DFT results

| compound | system | functional | remark | mean internuclear distance r of the bonds taking part in the stretch [angstrom] |
|---|---|---|---|---|
| amorphous SiO2 with 4.1 OH per nm² | band of the symmetric C-H stretch of CH3 bonded to Si (2 modes per cell) at the reacting site after the step O-H* + SiMe3(NEt2) → O-SiMe2(NEt2)* + CH4, 1.5 nm² cell | rev-vdW-DF2 | one small patch, and a learned potential made the glass; the product may have lower forms | 1.102 |